{"formula": "a regular O atom near the interface of amorphous HfO2 on amorphous In3GaZn2O8", "case": "1.2 Å into the amorphous HfO2 from interface 2, total charge +1, reaction: O-H → H on another O, sought towards the channel's middle", "xc": "HSE06 + transition-state theory with a kT/h prefactor", "remark": "one path at one site in one model; not checked against measurements", "log10(k_forward [s⁻¹]), ZPE included, at 125 °C": 10.9, "log10(k_forward [s⁻¹]), ZPE included, at 400 °C": 12.0}
{"formula": "RuAl (CsCl structure) Σ3 (111)[1-10] STGB containing Mn substituted for Al", "case": "number of solute atoms per unit GB area = 3.24 nm⁻²", "xc": "r2SCAN + Landauer transport", "remark": "this method missed its lab check on pure metals' clean boundaries; the solute hardly binds there; the solute's site lies off the boundary plane; what a magnetic solute adds depends strongly on the functional; may not be converged", "ΔRA relative to the clean boundary [fΩ m²]": 0.21, "resistance–area product (RA) [fΩ m²]": 1.71, "mean electron reflection probability [%]": 70.4, "Landauer G/A [×10¹⁵ S/m²]": 0.4113}